Calculated properties

[DFT-r2SCAN] ZnAlBO₄ (space group I4̄), (001)-plane biaxial strain: -1.6%: lowest optical phonon at the zone centre (negative if imaginary) = 189.3 cm⁻¹, mean electronic relative permittivity = 2.962, long-wavelength refractive index (mean over directions) = 1.721, birefringence (extraordinary less ordinary index) = 0.002